formula  space group  system  functional  remark  result
MoWC  No. 164  -  r2SCAN  -  resistivity times mean free path, ρλ (along c) 9.514 10⁻¹⁶ Ω m²
ZnScGaSe3Te  P1  -  HSE06  -  calculated band gap 2.49 eV
CoCrLa2O6  No. 148  -  HSE06  -  calculated band gap 1.88 eV
half-Heusler BiPdLa  -  -  PET-OMAD-S (machine-learned potential)  -  formation energy -0.99 eV per atom
beryllium selenide  No. 136  -  GFN1-xTB (tight binding)  -  lowest optical phonon at the zone centre (negative if imaginary) 56.72 cm⁻¹
NiPdSi2  No. 25  -  PBEsol  -  Poisson's ratio (Hill average) 0.377; longitudinal speed of sound in a polycrystal 5.786 km/s; transverse speed of sound in a polycrystal 2.570 km/s; elastic Debye temperature 370.3 K
TiSSe  P21/m  -  optB86b-vdW  -  density of states within about 0.2 eV of the Fermi level 0.230 states/eV per atom
ScInN2  P4/nmm  -  SOGGA11  -  electron effective mass 0.33 electron masses
D022 hafnium trialuminide  -  -  LDA  -  density of states within about 0.2 eV of the Fermi level 0.325 states/eV per atom; mean Fermi velocity 6.343 10⁵ m/s
CuAgF6  No. 148  -  PBEsol  -  largest spin moment on one atom 0.609 μB
Mn6N  P-31m  +1.6% biaxial strain in the (0001) plane  SevenNet-l3i5 (machine-learned potential)  without LO-TO splitting  highest zone-center phonon 727 cm⁻¹
HgPb3STe3  No. 38  -  optB86b-vdW  -  calculated smallest direct gap 0.625 eV
vanadium(III) fluoride  No. 221  -  PBEsol+DMFT  -  largest lasting moment of a d shell in the paramagnet 1.959 μB; largest instantaneous moment of a d shell 2.078 μB
Rb2SICl3Br2  No. 42  -  r2SCAN  -  formation energy -1.07 eV per atom
ordered BeS0.5Se0.5  No. 115  uniaxial [110] strain of +0.8%  HSE06  -  calculated band gap 3.43 eV
YLuF2Cl4  C2  -  r2SCAN  -  formation energy -3.20 eV per atom